Calculated properties

ωB97M-V//ωB97X-D3(BJ) predicts that the gas-phase reaction HfCpCl3 + SiH(OSiH3)3 → HfHCpCl2 + SiCl(OSiH3)3 (second reactant: a molecular model of a hydride; surface modeled: silica) (remark: not checked against measurements; the saddle lies below the separated products; another of the model's groups binds in the highest saddle, which may lie too low) has an activation enthalpy at 298 K relative to the separated reactants on the singlet surface of 61.4 kJ/mol. RPBE//rev-vdW-DF2 gives the H-loss step HfHN(a) → HfN(a) + H(a) on the Hf/N-terminated HfN(100) slab (remark: the program warned about an electronic state) a forward activation barrier from the adsorbed reactant of 0.81 eV. PBEsol + Landauer transport predicts that the (31-43) twinning boundary in Ru (hcp) (remark: the same calculation in r2SCAN missed its lab check) has an AR of 0.598 fΩ m², an average probability of electron reflection of 48.9 % and a conductance per area from the Landauer formula of 0.8176 ×10¹⁵ S/m². LAK on r²SCAN geometries gives an O atom (neighbours Ga at 1.86 Å (which has 3 O), Ga at 1.88 Å (4 O), In at 2.24 Å (6 O); 3.08 Å from the defect) at an O vacancy (charge +1; the missing O was bonded to 1 Ga and 2 Zn; nearest metals Ga at 1.9 Å, Zn at 2.3 Å, Zn at 2.3 Å, Zn at 3.1 Å and In at 3.7 Å) in low-density amorphous structure of InGaZnO4 at 5.24 grams per cubic centimetre (remark: not checked against measurements; a learned potential made the glass; this form is never the stable one in HSE06) a ¹⁷O isotropic hyperfine coupling constant of -86.0 MHz, a ¹⁷O HFC tensor principal value of least magnitude of -77.0 MHz, a principal value of A(¹⁷O) with the second-largest magnitude of -77.0 MHz and a ¹⁷O HFC tensor principal value of greatest magnitude of -103 MHz.